Crystal; Symmetry; Case; Method; Remark; Result; experimental value
AsCl2Sc3Se2; Immm, No. 71; -; DFT (r2SCAN); -; mean electron effective mass 0.72 electron masses; -
Al5CoZr; P4/mmm, No. 123; -; phonons alone in r2SCAN, at 300 K; -; mean free path of electrons at 300 K in r2SCAN 17.3 nm; -
F5K; Imm2, No. 44; -; r2SCAN+rVV10; -; net magnetic moment 0.0 μB per atom; -
CoHoIn5; P4/mmm, No. 123; -; DFT (r2SCAN); -; "density 8.68 g/cm³; energy above competing phases 0 meV/atom; states at Fermi level 0.33 per eV per atom"; -
ordered Cs0.5Li0.5NH2; P6_222, No. 180; -; r2SCAN+rVV10; -; "density 3.09 g/cm³; energy above competing phases -14 meV/atom; cohesive energy 3.21 eV/atom"; -
Al3CdPd4; Im-3m, No. 229; wavelength: 633, thickness: 10; DFT (PBEsol); -; "least plasma energy over polarisations 7.41 eV; reflectance at 633 nm 73 %; plasmonic quality −ε1/ε2 at 633 nm 1.99; lightness L* 73; redness a* 21; yellowness b* 24"; -
manganese gallium nitride; Pm-3m, No. 221; -; DFT (r2SCAN); -; "largest atomic moment 3.16 μB; magnetisation 0.64 T; size of the spin polarisation at Fermi level 13 %; lead of parallel spins over the best other order -108 meV per magnetic atom"; ordered moment = 2.34 μB (cubic, for Mn, 4.2 K)
barium digermanide; Pnma, No. 62; -; r2SCAN+rVV10; without LO-TO splitting; highest zone-center phonon frequency 290 cm⁻¹; -
ordered Na0.5Li0.5MgF3; R3, No. 146; -; DFT (PBEsol); -; volume 11 Å³ per atom; -
CsKO; C2/m, No. 12; -; HSE06 with spin-orbit coupling; -; calculated band gap 2.0 eV; -
TaPtTl; F-43m; -; DFT (r2SCAN); -; "density 15.61 g/cm³; energy above competing phases 318 meV/atom; cohesive energy 5.38 eV/atom"; -
CuAl2; Pnma; -; DFT (LDA); -; "density 4.58 g/cm³; states at Fermi level 0.30 per eV per atom"; CuAl2 (θ, tetragonal, I4/mcm): density = 4.34 g/cm³